Computed values

RPBE on rescaled rev-vdW-DF2 geometries gives H in place of one Ti atom 1.0 Å below the Si-terminated C49-TiSi2(021) surface (axes a < c < b, H sits at the side of the vacancy, whose formation is included) (remark: the same calculation in rev-vdW-DF2 missed its lab check on pure metals; the real surface would probably be partly covered by its own adatoms; metastable, as the impurity lies lower away from the site) a defect formation energy of substitutional H at Ti site, referenced to gaseous ½ H2 and elemental solid Ti of 3.00 eV and an impurity segregation energy, E(this site) − E(same site type 4.5 Å deep) of -0.70 eV.
r2SCAN+rVV10 on rescaled rev-vdW-DF2 geometries gives Rh in place of one Si atom 3.4 Å below the Si/Ti-terminated TiSi(210) surface (axes b < c < a) (remark: the same calculation in rev-vdW-DF2 missed its lab check on pure metals) a substitution energy of Rh for Si relative to bulk Rh and bulk Si of 0.89 eV and an impurity segregation energy, E(this site) − E(same site type 5.0 Å deep) of -0.10 eV.
r2SCAN+rVV10 on rescaled rev-vdW-DF2 geometries gives H in place of one Al atom 4.3 Å below the Al/Rh-terminated RhAl(110) surface (H sits at the side of the vacancy, whose formation is included) (remark: the same calculation in rev-vdW-DF2 missed its lab check on pure metals) a defect formation energy of substitutional H at Al site, referenced to gaseous ½ H2 and elemental solid Al of 2.99 eV.
r2SCAN+rVV10 on rescaled rev-vdW-DF2 geometries gives Al substituted for one N atom 2.1 Å below the TiN(100) surface (remark: the same calculation in rev-vdW-DF2 missed its lab check on pure metals; metastable, as a structure with a displaced host atom lies over 1 eV lower) a substitution energy of Al for N, Al from solid Al, N returned to gaseous NH3 minus 3/2 H2 of 8.07 eV.
rev-vdW-DF2 predicts that Hf-for-Si substitution at one site 4.5 Å below the Si-terminated hexagonal MoSi2(10-11) surface (remark: this method missed its lab check on pure metals) has a substitution energy of Hf for Si relative to bulk Hf and bulk Si of 1.33 eV.
BEEF-vdW on rescaled rev-vdW-DF2 geometries predicts that I substituting for one Si atom at a depth of 2.6 Å in Si/Ti-terminated Ti5Si3(0001) (remark: the same calculation in rev-vdW-DF2 missed its lab check on pure metals) has an E_f(I_Si) vs. HI(g) − 0.5 H2(g) and solid Si of 2.65 eV.
r2SCAN+rVV10 on rescaled rev-vdW-DF2 geometries predicts that substitutional Sc at a lattice site 2.2 Å below the stepped Rh(211) surface (remark: the same calculation in rev-vdW-DF2 missed its lab check on pure metals; the slab may have a lower magnetic state) has a substitution energy of Sc for Rh relative to bulk Sc and bulk Rh of -2.54 eV and an impurity segregation energy, E(this site) − E(same site type 4.5 Å deep) of -0.59 eV.
rev-vdW-DF2 gives Si-terminated TaSi2(10-12) with one Ta atom 0.8 Å below the surface replaced by Sc (remark: this method missed its lab check on pure metals) a substitution energy of Sc for Ta relative to bulk Sc and bulk Ta of -0.42 eV and an impurity segregation energy, E(this site) − E(same site type 4.2 Å deep) of -0.74 eV.